Calculated properties

Crystal  Theory  Remark  Unrelaxed work of separation [J/m²]  Spacing [Å]  Work function of the contact [eV]  Change of vacuum level on adding the sheet [eV]
1L molybdenum ditelluride in contact with vanadium diselenide  r2SCAN+rVV10  -  0.312  3.57  5.194  -0.300
1L α-In₂Se₃ (octahedral indium down) in contact with gold(100)  r2SCAN+rVV10  -  0.788  2.44  5.174  -1.266
1L palladium diselenide in contact with niobium diselenide  r2SCAN+rVV10  -  0.306  3.096  5.785  -0.351
monolayer InSe on W(110)  r2SCAN+rVV10  the sheet didn't stay whole  4.730  1.96  5.030  0.315